monoclinic HfZr4SSe9 (Cm) / r²SCAN+D3(BJ) / mean distance from Hf to its 6 nearest neighbours 2.627 Å / mean distance from Zr to its 6 nearest neighbours 2.682 Å
monoclinic Hf3ZrV4C6N2 (Pm) / r²SCAN / mean distance from Hf to its 6 nearest neighbours 2.245 Å / mean distance from Zr to its 6 nearest neighbours 2.267 Å
Hf3S5Se (Cm) / HSE06+D3 / mean distance from Hf to its 6 nearest neighbours 2.554 Å
monoclinic HfTi2N3 (C2/m) / r²SCAN / mean distance from Hf to its 6 nearest neighbours 2.187 Å